First-principles data

According to DFT-r2SCAN, GaAl2As3 [P3m1, no. 156] has a lattice parameter along the a axis of 4.012 Å and a lattice constant c of 9.823 Å.
According to PBE+D3(BJ), WZrS4 [P-6m2] has a lattice parameter along the a axis of 3.329 Å and a lattice constant c of 12.05 Å.